Simulation summary

AlSiTe [R-3m] was studied in optB86b-vdW, where its E_f equals -0.2 eV per atom.
Within r2SCAN+rVV10, AgGaTeS [Cc, no. 9] is found to have a bulk modulus K of 58 GPa.
Within r2SCAN, Sb17S27 [P1, no. 1] is found to have a calculated band gap E_g of 0.0 eV.
The (101) surface of Bi3Te2S2 [C2/m] was studied in r2SCAN+rVV10, where its surface energy equals 0.2 J/m2.
BeZnSi2P4 [C2, no. 5] was studied in r2SCAN, where its E_f equals -0.4 eV per atom.
Within r2SCAN, Ba2Ru7O18 [P-1] is found to have a density of 6.46 g/cm^3, an E_compound − E_competing phases of -4 meV/atom and an atomisation energy per atom of 5.19 eV per atom.
Within r2SCAN+rVV10, Ta5Se2 [I4/mmm] is found to have a magnetic moment of 0.0 μB/atom.
Within r2SCAN, the (110) surface of Fe4Ir [I4/m] is found to have a surface energy of 2.7 J/m2.